Within DFT-HSE06, ZnInGaSe3Te (P1) is found to have a computed largest gap near E$_{F}$ of 1.946 eV and a computed gap between the highest occupied and lowest unoccupied levels of 1.946 eV. L12 TiPt$_{3}$ was studied in HSE03, where its mean density of states in a window of roughly ±0.4 eV centred on E$_{F}$ equals 0.440 states/eV per atom.